## Mo$_{4}$AlC$_{2}$As (space group P$\bar{6}$m2), lattice fixed to that of Nb$_{4}$AlC$_{2}$As
DFT-PBEsol results
calculated energy band gap: 0.0 eV

## TiBiSe$_{2}$ (space group P$\bar{6}$m2)
PET-OMat-S (machine-learned potential) results
G$_{Hill}$: 23.27 GPa
Young's modulus E in the Hill approximation: 61.85 GPa
elastic tensor component C$_{11}$: 89.60 GPa
elastic tensor component C$_{12}$: 45.30 GPa
elastic tensor component C$_{13}$: 25.98 GPa
elastic tensor component C$_{33}$: 183.0 GPa

## ordered Cd$_{0.25}$Mg$_{0.75}$O (space group Cmmm)
vdW-DF-cx results
remark: doubtful
direction-averaged hole mass m$_{h}$ (harmonic mean): 1.054 m_e

## PdNiSi2 (space group Pmc21)
r²SCAN+SOC results
cell volume per atom: 13 Å³ per atom

## ordered Sc$_{0.5}$Al$_{0.5}$N (space group P4/mmm), (001)-plane biaxial strain: +2.4%
DFT-r2SCAN results
E$_{strain}$: 14.74 meV per atom
mean biaxial stress (tension positive): 9.530 GPa

## AlSc$_{3}$O$_{6}$ (space group R3)
DFT-r2SCAN results
remark: doubtful
CBM effective mass: 2.39 m_e

## Ti$_{3}$RhZn$_{2}$ (space group P4mm)
DFT-PBEsol results
resistivity ρ at 300 K: 81 micro-ohm cm

## Ta$_{2}$WRu (space group F$\bar{4}$3m)
DFT-HSE06 results
calculated energy band gap: 0.0 eV

## LaAlPAs (space group R3m)
DFT-HSE06 results
calculated energy band gap: 1.9 eV

## Sr$_{2}$CaMg$_{6}$N$_{6}$ (space group P$\bar{3}$1m)
DFT (LDA) results
remark: doubtful: it includes the strain energy of another functional's geometry
ΔE$_{mix}$ vs. P$\bar{3}$m1 SrMg$_{2}$N$_{2}$ and P$\bar{3}$m1 CaMg$_{2}$N$_{2}$: 8.655 meV per atom

## ordered In$_{0.375}$Ga$_{0.625}$P (space group P3m1)
OFR2 results
CBM effective mass: 0.17 m_e

## ordered Cd$_{0.5}$Hg$_{0.25}$Zn$_{0.25}$S (space group P$\bar{4}$m2), lattice fixed to that of Cd$_{2}$HgZnSe$_{4}$
DFT-r2SCAN results
calculated lowest direct band-gap energy E$_{dir}$: 0.823 eV

## Ag2Au (space group I4/mmm), +2% biaxial strain in the (001) plane
HSEsol+SOC results
calculated energy band gap: 0.0 eV

## PbBi2ZrO6 (space group R3)
DFT-HSE06 results
cell parameter a: 6.065 angstrom
c-axis lattice parameter: 15.31 angstrom
crystallographic density D$_{x}$: 8.296 g/cm3
nearest-neighbor distance averaged over all atoms: 2.155 angstrom

## ordered TiPtNiIn$_{0.5}$Al$_{0.5}$ (space group P$\bar{4}$m2), under an applied pressure of 9 GPa
DFT-r2SCAN results
cell parameter a: 4.170 angstrom
c-axis lattice parameter: 6.447 angstrom
crystallographic density D$_{x}$: 11.04 g/cm3
nearest-neighbor distance averaged over all atoms: 2.589 angstrom
shortest Pt nearest-neighbour distance: 2.557 angstrom
ΔV/V: -4.404 %

## La$_{3}$ZnIn$_{2}$ (space group P4/mmm), +2.25% biaxial strain parallel to (001), zero out-of-plane strain
DFT-r2SCAN results
lowest Γ-point phonon frequency excluding acoustic modes (imaginary reported as negative): 55.11 cm-1

## V$_{7}$W (space group I4/mmm)
PET-OMat-S (machine-learned potential) results
elastic tensor component C$_{44}$: 12.05 GPa
Poisson's ratio (Voigt–Reuss–Hill average): 0.437
longitudinal sound velocity v$_{l}$ (polycrystalline): 5.089 km s⁻¹
transverse elastic wave velocity in the polycrystal: 1.698 km s⁻¹
elastic-constant Debye temperature T$_{D}$: 239.9 K

## YGaTe$_{3}$ (space group Cmc2$_{1}$)
BEEF-vdW results
CBM effective mass: 0.31 m_e

## Sc$_{3}$C$_{2}$ (space group R$\bar{3}$m)
DFT-r2SCAN results
cell volume per atom: 17 Å³ per atom

## ordered Mg$_{0.2}$Hg$_{0.2}$Zn$_{0.6}$S$_{0.6}$Te$_{0.4}$ (space group Cm)
MACE-MPA-0+D3(BJ) (machine-learned potential) results
cell volume per atom: 24 Å³ per atom

## Zn$_{6}$S$_{3}$TeSe$_{2}$ (space group C2)
DFT-PBEsol results
ε$_{∞}$ (isotropic average): 7.099
mean long-wavelength refractive index: 2.664

## Na$_{2}$TeO$_{3}$ (space group P321)
DD-r²SCANH results
calculated energy band gap: 5.9 eV

## ordered Mg$_{1.5}$Zn$_{0.5}$GeO$_{4}$ (space group R$\bar{3}$m)
PBEsol+D3 results
calculated energy band gap: 2.4 eV

## CaMgGa$_{3}$ (space group I$\bar{4}$m2)
DFT (LDA) results
D(E) averaged from about 0.2 eV below to about 0.2 eV above E$_{F}$: 0.229 states/eV per atom